{"compound": "RuAl(110) (clean surface)", "system": "surface Al atom (bonded to 6 Ru and 4 Al, and to As of the adsorbate; level with the adsorbate-free surface's top heavy atom) beside reacted AsH3 (split into AsH (on Al and Ru) and 2 × H (on Ru)), surface coverage 1.00 nm⁻²", "method": "r2SCAN+rVV10", "remark": "other products may be lower", "shortest Al–Ru bond [angstrom]": 2.55, "longest Al–Ru bond length [angstrom]": 2.63, "shortest Al–Al bond [angstrom]": 2.92, "largest bond length d(Al–Al) [angstrom]": 2.98, "Al–As bond length to the adsorbate [angstrom]": 2.65}